First-principles data

| Crystal | Space group | Functional | Formation energy [eV/atom] | lab value |
|---|---|---|---|---|
| Ni2Pd4AlSi5 | Pmc21 | r²SCAN | -0.5 | - |
| 1T-zirconium disulfide | - | r²SCAN+D4 | -1.8 | formation enthalpy -138 kcal/mol, or -1.99 eV/atom (298 K) |
| AlNiPt2 | P4/mmm | r²SCAN+rVV10 | -0.7 | - |
| Ca9H18TeO17 | Cm | r²SCAN+rVV10 | -1.9 | - |
| tin dioxide (SnO2) | Pnma | r²SCAN+rVV10 | -1.8 | SnO2 (tetragonal, P42/mnm): formation enthalpy -580.7 kJ/mol (298 K) |
| HfBa2O4 | I4/mmm | r²SCAN+rVV10 | -3.5 | - |
| Be2BPN4 | I-4 | PBEsol | -1.2 | - |
| Rh17Nb4Te4 | Cm | r²SCAN | -0.5 | - |